Ga4AuPd3 (space group R3, no. 146) | r²SCAN | volume: 15.2 Å³ per atom